First-principles data

Q: What does r²SCAN give for YFePt2 [P63/mmc, no. 194]?
A: The current spin polarization P (maximized over direction) is 0.0 %, the largest altermagnetic band splitting is 0.00 eV, the mean altermagnetic spin-splitting energy ⟨ΔE⟩ is 0.000 eV and the E(lowest non-altermagnetic order) − E(lowest altermagnetic order) is -37.5 meV per magnetic atom.

Q: What does r²SCAN give for KCuCr2Se4 [C2, no. 5]?
A: The current spin polarization P (maximized over direction) is 0.0 %, the largest altermagnetic band splitting is 0.00 eV, the mean altermagnetic spin-splitting energy ⟨ΔE⟩ is 0.000 eV and the E(lowest non-altermagnetic order) − E(lowest altermagnetic order) is -3.2 meV per magnetic atom.

Task: estimate the r²SCAN result for Co2SeCl2 [I-4m2].
Answer: current spin polarization P (maximized over direction) 0.0 %, largest altermagnetic band splitting 0.00 eV, mean altermagnetic spin-splitting energy ⟨ΔE⟩ 0.000 eV and E(lowest non-altermagnetic order) − E(lowest altermagnetic order) -27.0 meV per magnetic atom

Task: estimate the r2SCAN+U result for Ca3MnO4 [C2/m, no. 12].
Answer: current spin polarization P (maximized over direction) 0.0 %, largest altermagnetic band splitting 0.00 eV and mean altermagnetic spin-splitting energy ⟨ΔE⟩ 0.000 eV

Q: What does r²SCAN give for Li2ReO4 [I41md, no. 109]?
A: The current spin polarization P (maximized over direction) is 0.0 %, the largest altermagnetic band splitting is 0.00 eV, the mean altermagnetic spin-splitting energy ⟨ΔE⟩ is 0.000 eV and the E(lowest non-altermagnetic order) − E(lowest altermagnetic order) is -34.5 meV per magnetic atom.

Q: What does r2SCAN+U give for Fe3SbO4(AsO4)2 [P1]?
A: The current spin polarization P (maximized over direction) is 0.0 %, the largest altermagnetic band splitting is 0.00 eV and the mean altermagnetic spin-splitting energy ⟨ΔE⟩ is 0.000 eV.

Task: estimate the r²SCAN result for KV2H7 [Amm2, no. 38].
Answer: current spin polarization P (maximized over direction) 0.0 %, largest altermagnetic band splitting 0.00 eV, mean altermagnetic spin-splitting energy ⟨ΔE⟩ 0.000 eV and E(lowest non-altermagnetic order) − E(lowest altermagnetic order) -1.4 meV per magnetic atom

Task: estimate the r2SCAN+rVV10 result for CsMn4As3 [P4/mmm, no. 123].
Answer: current spin polarization P (maximized over direction) 0.0 %, largest altermagnetic band splitting 0.00 eV, mean altermagnetic spin-splitting energy ⟨ΔE⟩ 0.000 eV and E(lowest non-altermagnetic order) − E(lowest altermagnetic order) -6.6 meV per magnetic atom